DFT results

Crystal; Case; Method; Remark; Result
monoclinic HfO₂(-111) hydroxylated to 2.3 bridged and 2.3 terminal OH groups/nm²; "C atom (in C8H21HfN2O; bonded to 2 H, N and C; one of 4 alike) of the adsorbed product of the step O-Hf(NEt2)3* + H2O → O-Hf(NEt2)2(OH)* + HNEt2 (earlier: Hf(NEt2)4 binds at O-H and loses NEt2 as HNEt2), adsorption density 0.76 nm⁻²"; HSE06 ΔSCF on r2SCAN+rVV10 geometries; "not checked against measurements; the product may have lower forms"; core-level C 1s binding-energy shift (relative to C bonded to 2 H, N and C in gaseous Hf(NEt2)4, a mean over 8 such atoms) 0.05 eV
(010) β-Ga₂O₃ hydroxylated to 5.8 bridging and 5.8 terminal OH/nm²; "C atom (in C4H10GaO; bonded to 3 H and C; one of 2 alike) of the adsorbed product of the step O-GaEt2* + N2O → O-GaEt(OEt)* + N2 (earlier: GaEt3 binds at O-H and loses Et as C2H6), adsorption density 0.73 nm⁻²"; HSE06 ΔSCF on r2SCAN+rVV10 geometries; "not checked against measurements; the product may have lower forms"; core-level C 1s binding-energy shift (relative to C bonded to 3 H and C in gaseous GaEt3) -0.21 eV
(101) face of alpha-cristobalite SiO₂ with 2.4 O-bound trimethylsilyl groups and 2.4 OH groups per square nanometre; "C atom (in a molecule with no bond to the surface; bonded to 2 O and C) of intact adsorbed EtCOOH, adsorption density 0.61 nm⁻²"; HSE06 ΔSCF on r2SCAN+rVV10 geometries; "not checked against measurements; one of several forms of this termination; at best metastable, as a reacted form is lower; less sure, as electrons probably drifted into a level that the hole pulls down"; core-level C 1s binding-energy shift (relative to C bonded to 2 O and C in gaseous EtCOOH) -0.99 eV
α-aluminum oxide; Ca-for-Al substitution next to a C-for-Al substitution, charge -2, atom: C with 2 O at 1.32 to 1.40 Å, 1 Al at 2.25 Å and 1 Ca at 2.79 Å, part of the defect; HSE06 ΔSCF on r2SCAN geometries; such values missed their lab check; core-level C 1s binding-energy shift (relative to C on Al's site at charge +1) -4.90 eV
4H-SiC/SiO₂ heterostructure formed on the polar faces; "C atom (bonded to 3 Si at 1.77 to 1.78 Å; 2.1 Å from the defect's centre; 5.7 Å into the 4H-SiC from the interface at the C face (000-1) of 4H-SiC) (the lower in binding energy of 2 such) at a Si vacancy (charge -3; spin moment 1 μB; 6.4 Å into the 4H-SiC from the interface at the C face (000-1) of 4H-SiC) in a stack"; HSE06 ΔSCF; "atoms' shifts narrowly missed their lab check; one small model of the interface; the mean of any spin-split line"; core-level C 1s binding-energy shift (relative to the mean line inside the 4H-SiC without the defect) -3.14 eV
bare Ru(0001); C atom (bonded to 3 H and O) of intact adsorbed Hf(MeCp)2Me(OMe), coverage 0.63 per nm²; r2SCAN ΔSCF on r2SCAN+rVV10 geometries; "not checked against measurements; partly dissociated, with a bond stretched by over 18%; at best metastable, as a reacted form is lower"; "core-level C 1s binding-energy shift (relative to C bonded to 3 H and O in gaseous Hf(MeCp)2Me(OMe), after adding the adsorbate-free surface's work function) -0.66 eV; initial-state part of the C 1s shift (relative to C bonded to 3 H and O in gaseous Hf(MeCp)2Me(OMe), after adding the adsorbate-free surface's work function) 1.74 eV; final-state (screening) part of the C 1s shift (relative to C bonded to 3 H and O in gaseous Hf(MeCp)2Me(OMe), after adding the adsorbate-free surface's work function) -2.40 eV"
(2×2)-O_fcc/Pt(111) at θ_O = 0.25; "C atom (in C9H15Pt; bonded to 2 H and C, and to Pt of the surface) of the adsorbed product of the step Pt(MeCp)Me3 → C9H15Pt* + H* (Pt(MeCp)Me3 dissociates at a C-H bond of the ring's methyl), adsorption density 0.94 nm⁻²"; r2SCAN ΔSCF on r2SCAN+rVV10 geometries; "not checked against measurements; the program warned about the relaxation's electronic state; the product may have lower forms"; "core-level C 1s binding-energy shift (relative to C bonded to H, 2 C and Pt in gaseous Pt(MeCp)Me3, C-C 1.43 Å, C-Pt 2.33 Å, after adding the adsorbate-free surface's work function) -0.54 eV; initial-state part of the C 1s shift (relative to C bonded to H, 2 C and Pt in gaseous Pt(MeCp)Me3, C-C 1.43 Å, C-Pt 2.33 Å, after adding the adsorbate-free surface's work function) 1.56 eV; final-state (screening) part of the C 1s shift (relative to C bonded to H, 2 C and Pt in gaseous Pt(MeCp)Me3, C-C 1.43 Å, C-Pt 2.33 Å, after adding the adsorbate-free surface's work function) -2.10 eV"
hydroxylated wurtzite ZnO(0001), with 5.6 bridging OH per nm²; "C atom (in C3H7O; bonded to 3 H and C; one of 2 alike) of reacted iPrOH (split into C3H7O (on Zn) and H (on O)), coverage 0.92 per nm²"; r2SCAN ΔSCF on r2SCAN+rVV10 geometries; "not checked against measurements; the slab has an unscreened polarization field; other products may be lower"; "core-level C 1s binding-energy shift (relative to C bonded to 3 H and C in gaseous iPrOH, a mean over 2 such atoms) -2.47 eV; initial-state part of the C 1s shift (relative to C bonded to 3 H and C in gaseous iPrOH, a mean over 2 such atoms) -0.98 eV; final-state (screening) part of the C 1s shift (relative to C bonded to 3 H and C in gaseous iPrOH, a mean over 2 such atoms) -1.49 eV"
hydroxyl-covered monoclinic ZrO₂(-111) with a bridging OH density of 4.5 × 10¹⁴ cm⁻²; "C atom (in C12H10Co2O6; bonded to H, C and 2 Co) of reacted dicobalt hexacarbonyl tert-butylacetylene (rearranged), adsorption density 0.75 nm⁻²"; PBEsol ΔSCF on r2SCAN+rVV10 geometries; "not checked against measurements; other products may be lower"; core-level C 1s binding-energy shift (relative to C bonded to H, C and 2 Co in gaseous CCTBA) -0.61 eV
uncovered (110) face of tantalum; "C atom (in C3H7O; bonded to 3 H and C; one of 2 alike) of reacted iPrOH (split into C3H7O (on Ta) and H (on Ta)), adsorption density 0.81 nm⁻²"; RPBE ΔSCF on r2SCAN+rVV10 geometries; "not checked against measurements; other products may be lower"; core-level C 1s binding-energy shift (relative to C bonded to 3 H and C in gaseous iPrOH, a mean over 2 such atoms, after adding the adsorbate-free surface's work function) -1.07 eV
clean C54-TiSi₂(001); "C atom (in C6H18HfN3; bonded to 3 H and N; C-N 1.47 Å; one of 5 alike) of reacted HfCp(NMe2)3 (split into C6H18HfN3 (on Si and Ti) and C5H5 (on Ti)), adsorption density 0.64 nm⁻²"; PBEsol ΔSCF on r2SCAN+rVV10 geometries; "not checked against measurements; the thin slab distorts; the surface is metastable, as it has a lower form; other products may be lower"; core-level C 1s binding-energy shift (relative to C bonded to 3 H and N in gaseous HfCp(NMe2)3, after adding the adsorbate-free surface's work function) -1.42 eV
silicon (100) surface in the 2×1 reconstruction with one fluorine atom bonded to each dimer atom; "C atom (in C6H15O3Si; bonded to 2 H, O and C; one of 3 alike) of reacted Si(OEt)4 (split into C6H15FO3Si (with F from the slab, with no bond to the surface) and C2H5O (on Si)), adsorption density 0.85 nm⁻²"; PBEsol ΔSCF on r2SCAN+rVV10 geometries; "not checked against measurements; other products may be lower"; core-level C 1s binding-energy shift (relative to C bonded to 2 H, O and C in gaseous Si(OEt)4) 0.01 eV